First-principles data

According to LAK, CsLaP4O12 in P21 has an energy of formation of -2.69 eV/atom.
At the SCAN level, Cs2Ag2TiS4 in P4_2/mcm shows an energy of formation of -1.19 eV/atom.
At the BLYP level, shandite Co3Sn2S2 shows an energy of formation of -0.21 eV/atom.
At the MS2 level, kesterite CZGS in I-4 shows an energy of formation of -0.42 eV/atom.